First-principles data

InGaZnO4 (amorphous, low density, 4.75 g/cm³), O atom (bonded to 1 In and 3 Zn at 1.90 to 2.15 Å), pristine, quenched model 2 by LAK on r²SCAN geometries (remark: such values missed their lab check; a learned potential made the glass) => quadrupole coupling C_Q of ¹⁷O 1.18 MHz
amorphous indium gallium oxide with an atomic In:Ga ratio of 1:1, O atom (bonded to 3 In; 3.11 Å from the defect) at an O vacancy holding one H (charge -1; as H on metal; the missing O was bonded to 2 In and 1 Ga; nearest metals In at 1.8 Å, In at 2.1 Å, Ga at 2.1 Å, In at 3.7 Å and Ga at 3.7 Å) by LAK on r²SCAN geometries (remark: such values missed their lab check; a learned potential made the glass; metals trap two of the electrons, and in HSE06 such forms are almost never as stable as charge +1) => quadrupole coupling C_Q of ¹⁷O 5.17 MHz
a-InGaZnO (In:Ga:Zn = 4:2:3), O atom (bonded to 1 Ga and 3 Zn at 1.86 to 2.22 Å), pristine, quenched model 2 by LAK on r²SCAN geometries (remark: such values missed their lab check; a learned potential made the glass) => quadrupole coupling C_Q of ¹⁷O 3.13 MHz
amorphous In-Zn oxide (In:Zn = 1:3), O atom (bonded to 4 Zn at 1.91 to 2.00 Å), defect-free, quenched sample 2 by LAK on r²SCAN geometries (remark: such values missed their lab check; a learned potential made the glass) => quadrupole coupling C_Q of ¹⁷O -1.15 MHz
amorphous In-Ga-Zn oxide (In:Ga:Zn = 1:3:6), O atom (bonded to 1 Ga and 3 Zn at 1.88 to 2.19 Å), defect-free, quenched sample 3 by r2SCAN (remark: such values missed their lab check; a learned potential made the glass) => quadrupole coupling C_Q of ¹⁷O 2.51 MHz, field-gradient asymmetry η 0.79
amorphous In-Ga-Zn oxide (In:Ga:Zn = 1:1:2), O atom (bonded to 1 In, 1 Ga and 1 Zn; 2.97 Å from the defect) at interstitial H (charge +1; as a hydroxyl; nearest metals Ga at 2.5 Å, Zn at 2.6 Å, Zn at 2.6 Å, Ga at 2.7 Å and In at 2.7 Å) by HSE06 on r²SCAN geometries (remark: such values missed their lab check; a learned potential made the glass) => quadrupole coupling C_Q of ¹⁷O 5.21 MHz
amorphous In-Ga oxide (In:Ga = 3:1), O atom (bonded to 3 In; 3.76 Å from the defect) at an O vacancy holding one H (charge +1; as H on metal; the missing O was bonded to 4 In; nearest metals In at 2.1 Å, In at 2.2 Å, In at 2.3 Å, In at 3.0 Å and Ga at 3.3 Å) by r2SCAN (remark: such values missed their lab check; a learned potential made the glass) => quadrupole coupling C_Q of ¹⁷O 3.56 MHz, field-gradient asymmetry η 0.57
a-InGaZnO (In:Ga:Zn = 2:1:1), O atom (bonded to 1 Ga and 2 Zn at 1.84 to 1.99 Å), pristine, quenched model 6 by HSE06 on r²SCAN geometries (remark: such values missed their lab check; a learned potential made the glass) => quadrupole coupling C_Q of ¹⁷O 4.09 MHz
a-InGaZnO (In:Ga:Zn = 1:3:2), O atom (bonded to 1 Ga and 3 Zn at 1.87 to 2.15 Å), pristine, quenched model 1 by HSE06 on r²SCAN geometries (remark: such values missed their lab check; a learned potential made the glass) => quadrupole coupling C_Q of ¹⁷O -3.11 MHz
amorphous In2O3, O atom (bonded to 4 In; 3.43 Å from the defect) at an O vacancy holding one H (charge -1; as H on metal; the missing O was bonded to 3 In; nearest metals In at 1.8 Å, In at 1.9 Å, In at 2.2 Å, In at 3.5 Å and In at 3.5 Å) by LAK on r²SCAN geometries (remark: such values missed their lab check; a learned potential made the glass; it may ionize in a larger cell; metals trap two of the electrons, and in HSE06 such forms are almost never as stable as charge +1) => quadrupole coupling C_Q of ¹⁷O 1.88 MHz